Formula	Space group	System	Functional	Remark	Result
ordered Mg0.25Zn0.75Se	No. 215	Se-site Te (Te_Se), atomically ordered alloy	DFT (r2SCAN)	-	Q_Bader(Te), q = 0 -0.85 e
gaseous BClI2	-	name: chlorodiiodoborane	binary-encounter-Bethe (BEB) theory on G0W0 levels//ωB97X-D3(BJ)	not checked against measurements	Maxwellian electron-impact ionization rate coefficient at Te = 2 eV 6.6e-16 m³/s; Maxwellian electron-impact ionization rate coefficient at Te = 3 eV 5e-15 m³/s; Maxwellian electron-impact ionization rate coefficient at Te = 5 eV 3e-14 m³/s; Maxwellian electron-impact ionization rate coefficient at Te = 10 eV 1.3e-13 m³/s